{"formula": "a-InGaZnO4 (cooling rate 270 K/ps)", "case": "Ga atom (with a share of the trapped electrons; neighbours O at 1.90, 1.95 and 1.95 Å; nearest metal In at 2.92 Å; 1.5 Å from the defect) at an O vacancy (charge 0; the missing O was bonded to 1 In, 1 Ga and 2 Zn; nearest metals Ga at 1.5 Å, In at 1.9 Å, Zn at 2.2 Å, Zn at 2.5 Å and In at 3.5 Å)", "xc": "r2SCAN", "remark": "such values missed their lab check; a learned potential made the glass", "⁷¹Ga quadrupole coupling C_Q (eQV_zz/h) [MHz]": 12.7, "electric field gradient asymmetry parameter": 0.53}
{"formula": "gaseous BMe2Br", "case": "name: bromodimethylborane", "xc": "B2GP-PLYP-D3(BJ)//ωB97X-D3(BJ)", "remark": "not checked against measurements; the ion is at best metastable", "EA_ad [eV]": -0.27, "negative-ion vertical detachment energy [eV]": 0.63}
{"formula": "gaseous SnMe3(Me-amd)", "case": "name: (N,N'-dimethylacetamidinato)trimethyltin", "xc": "ωB97M-V//ωB97X-D3(BJ)", "remark": "the ion is at best metastable", "portion of the attached electron's MO in the rearranged anion not spanned by the occupied free-atom shells [%]": 5, "r_rms of the excess-electron orbital (rearranged anion) [angstrom]": 2.4}
{"formula": "wz-GaN:Ca,Ge with 25% Ca and 25% Ge as percentages of all cation sites", "case": "zero external stress, random alloy modelled by one Ga24Ca12Ge12N48 SQS", "xc": "PBEsol", "remark": "the same calculation in r2SCAN+rVV10 missed its lab check", "ordinary component of the high-frequency dielectric tensor, E ⊥ c": 6.28, "ε∞,∥": 6.38}
{"formula": "bare Ir(111)", "case": "adsorbed product of the step NH3 → NH2* + H* (NH3 dissociates at a bond to H), coverage 0.98 per nm²", "xc": "r²SCAN on r²SCAN+rVV10 geometries", "remark": "the product may have lower forms", "work function Φ of the adsorbate/substrate system [eV]": 4.98}
{"formula": "amorphous Ga-Zn oxide (Ga:Zn = 1:1)", "case": "Zn atom (bonded to 5 O; to 4 O without the defect; 3.53 Å from the defect) at interstitial H (charge -1; as a hydroxyl; nearest metals Zn at 2.5 Å, Ga at 2.6 Å, Zn at 2.6 Å, Zn at 2.6 Å and Zn at 2.6 Å)", "xc": "LAK on r²SCAN geometries", "remark": "such values missed their lab check; a learned potential made the glass; it may ionize in a larger cell; metals trap two of the electrons, and in HSE06 such forms are almost never as stable as charge +1; includes a lasting rearrangement of the glass", "⁶⁷Zn NMR quadrupolar coupling parameter C_Q [MHz]": 14.8}
{"formula": "reaction of [Zn(H2O)6]²⁺ with NO2⁻ in water to give [Zn(NO2)(H2O)4]⁺ and 2 H2O", "case": "ligand, in any protonation state: nitrite", "xc": "r²SCAN-D4/SMD//B3LYP-D4 with 12 explicit outer waters", "remark": "the same calculation in ωB97M-V/SMD missed its lab check; the method's mean absolute error on like measurements is 1.9 log units", "binding constant expressed as log10 K at 25 °C": 4.1}
{"formula": "the gas-phase dissociative ionization e⁻ + RhH(CO) → Rh(CO)⁺ + H + 2 e⁻", "xc": "PBE0-D3(BJ)//ωB97X-D3(BJ)", "remark": "not checked against measurements", "reaction threshold energy from thermochemistry at 0 K [eV]": 10.50}
{"formula": "SrIrP", "sg": "#198", "case": "structure optimized with r2SCAN", "xc": "HSE06 + Boltzmann transport with a constant mean free path", "remark": "not checked against measurements", "transverse orbital magnetoresistance Δρ/ρ at Bλ = 100 T nm (averaged over three axes) [%]": 0.76, "transverse orbital magnetoresistance Δρ/ρ at Bλ = 1000 T nm (averaged over three axes) [%]": 39, "longitudinal orbital magnetoresistance Δρ/ρ at Bℓ = 100 T nm, averaged over three axes [%]": 0.30, "longitudinal orbital magnetoresistance Δρ/ρ at Bℓ = 1000 T nm, averaged over three axes [%]": 9.1}
{"formula": "fluorinated (0001) surface of wurtzite ZnO (initial bridging F coverage 5.6 nm⁻²) at an adsorbed HF coverage of 5.5 nm⁻²", "case": "reaction HF(g) → HF(surface, split or whole), 1.08 nm² surface cell", "xc": "HSE06//r²SCAN+rVV10", "remark": "not checked against measurements; a rebuilt layer, which a real surface needn't reach; the polar slab has an unscreened field", "average ΔE of reaction over the coverage range from zero to the present coverage [eV]": -1.36, "average reaction energy from 3.7 per nm² to this coverage [eV]": -1.46}
{"formula": "O-adsorbed Al(110) (θ = 13.3 O/nm², initially adsorbate-free surface)", "case": "reaction O(g) → O(surface), 0.90 nm² surface cell", "xc": "rev-vdW-DF2//r²SCAN+rVV10", "remark": "r2SCAN+rVV10 missed its lab check; a rebuilt layer, which a real surface needn't reach", "average ΔE of reaction over the coverage range from zero to the present coverage [eV]": -7.87}
{"formula": "clean Si(001)-2×1, with one Ge atom just under the site", "case": "reaction SiH4(g) → SiH3* + H* (dissociative adsorption) at the two atoms of one dimer (bare Si and bare Si), 2.36 nm² cell", "xc": "r²SCAN+rVV10", "remark": "not checked against measurements", "binding energy before reaction (negative if bound) [eV]": -0.42, "reaction energy relative to the separated reactants [eV]": -2.29}
{"formula": "a-InGaZnO (In:Ga:Zn = 1:3:2) with one O atom replaced by Cl", "case": "on a threefold-coordinated O site with Ga (1.84, 1.85 Å) and Zn (1.99 Å) neighbors in the pristine host", "xc": "HSE06", "remark": "a learned potential made the glass; not checked against measurements; one site in one model", "reaction energy for filling the oxygen vacancy with ½Cl2 (charge state 0 → +1, Fermi level at the CBM, negative if favorable) [eV]": -1.21, "reaction energy for filling the oxygen vacancy with ½Cl2 (charge state +2 → +1, Fermi level at the CBM, negative if favorable) [eV]": -2.18}
{"formula": "bare NiSi(010), in the setting Pnma, whose b is the shortest axis", "case": "P atom (in Cl2P; bonded to 2 Cl, and to 2 Si of the surface) of reacted PCl3 (split into Cl2P (on Ni and Si) and Cl (on Si)), coverage 0.89 per nm²", "xc": "r²SCAN+rVV10", "remark": "the thin slab distorts; the surface is metastable, as it has a lower form; other products may be lower", "smallest bonded P–Cl distance [angstrom]": 2.06, "largest bonded P–Cl distance [angstrom]": 2.12, "shortest P–Si_surf bond distance [angstrom]": 2.31, "length of the longest bond from phosphorus to surface silicon [angstrom]": 2.34, "height above the topmost non-hydrogen atom of the adsorbate-free surface [angstrom]": 1.5}
{"formula": "solid C8H12O8Si (SMILES CC(=O)O[Si](OC(C)=O)(OC(C)=O)OC(C)=O)", "case": "molecular crystal, space group P-421c, Z = 2 in the primitive cell", "xc": "r²SCAN-D4//rev-vdW-DF2", "remark": "the same calculation in rev-vdW-DF2 missed its lab check on differences between like compounds", "E_sub (no ZPE or thermal corrections) [kJ mol⁻¹]": 123.8, "ΔH_subl at T = 298 K [kJ mol⁻¹]": 118.6, "D4 dispersion contribution to the static sublimation energy [kJ mol⁻¹]": 58.7}
{"formula": "short-circuited W(110)/Hf0.5Zr0.5O2(001)/W(110) capacitor with a polar Pca2_1 film", "case": "single-domain ordered-alloy slab with 10 cation planes, bcc tungsten strained to fit it, atomically abrupt interfaces, polarization measured from the cubic fluorite structure", "xc": "r²SCAN+rVV10", "remark": "not checked against measurements", "fraction of the bulk out-of-plane polarization retained at the center of the film [%]": 105}
{"formula": "amorphous In-Zn oxide (In:Zn = 1:3)", "case": "O atom (bonded to 4 Zn; 3.68 Å from the defect) at interstitial H (charge -1; as H on metal; nearest metals Zn at 1.7 Å, Zn at 1.8 Å, In at 2.7 Å, Zn at 2.7 Å and Zn at 2.9 Å)", "xc": "r2SCAN", "remark": "such values missed their lab check; a learned potential made the glass; usually not the lowest form at this charge", "¹⁷O quadrupolar coupling constant C_Q [MHz]": 3.24, "electric field gradient asymmetry parameter": 0.64}
{"formula": "bare Mo(110) surface", "case": "surface Mo atom (bonded to 10 Mo, and to C of the adsorbate; 0.1 Å above the adsorbate-free surface's top heavy atom) beside intact adsorbed 1,3-dimethylimidazol-2-ylidene, surface coverage 0.89 nm⁻²", "xc": "r²SCAN ΔSCF on r²SCAN+rVV10 geometries", "remark": "its lab check passed, but had no case like this", "Mo 3d5/2 BE (vs. EF, one-point calibration to experiment) [eV]": 227.73, "ΔEB(Mo 3d5/2) relative to the substrate line [eV]": -0.17, "initial-state contribution to the Mo 3d5/2 core-level shift relative to the substrate peak [eV]": -0.10, "final-state contribution to the Mo 3d5/2 core-level shift relative to the substrate peak [eV]": -0.07}
{"formula": "ring-C6 adsorbed on Si-terminated TaSi2(10-12)", "case": "ring-C6: a ring of bare carbon atoms", "xc": "rev-vdW-DF2", "remark": "the surface itself rearranges", "minimum adsorbate–surface C–Ta distance [angstrom]": 2.25, "minimum adsorbate–surface C–Si distance [angstrom]": 1.87, "longest intra-adsorbate C-C bond length [angstrom]": 1.48}
{"formula": "CHCHCHCHCH* → CHCHCH* + C2H2* on Al/Rh-terminated RhAl(110)", "xc": "RPBE//rev-vdW-DF2", "remark": "not checked against measurements", "reaction energy at infinite separation of the adsorbed species [eV]": -0.06}
{"formula": "the gas-phase reaction AsH2(OMe) → AsH3 + HCHO", "xc": "transition-state theory on CCSD(T)//PBE0-D3(BJ)", "remark": "not checked against measurements", "log10 of the high-pressure-limit rate constant in s⁻¹ at 200 °C": -20.0, "log10 of the high-pressure-limit rate constant in s⁻¹ at 300 °C": -14.2, "log10 of the high-pressure-limit rate constant in s⁻¹ at 400 °C": -10.1}
{"formula": "the reaction SiH3OC(CH3)(CHC(CH3)(O))* → SiH2OC(CH3)(CHC(CH3)(O))* + H* on Ni(111)", "xc": "rev-vdW-DF2", "remark": "this method missed its lab check; it probably has a faster way to split; no saddle was found on the path; further bonds break past the saddle", "barrier along the proposed path, relative to the gas-phase reactant [eV]": -0.80}
{"formula": "an isolated pair of neutral Mg and Sc atoms", "case": "lowest electronic state found, relative to the separate atoms", "xc": "scalar-relativistic LDA", "remark": "not checked against measurements", "interatomic potential at 2.8 Å [eV]": -0.340}
{"formula": "Si-Si scission by F⁻(aq) (Si model cluster: Si(SiH3)(OH)F-SiH3)", "case": "with 3 extra explicit water molecules and 1 M etchant, via an associative route", "xc": "ωB97M-V/SMD//B3LYP-D4", "remark": "this method missed its lab check; in ωB97M-V/SMD it lies below a neighboring minimum, so is no barrier from that side", "relative Gibbs energy of TS1 (Si-F formation, 25 °C, separated reactants taken as zero) [kJ mol⁻¹]": 7.1}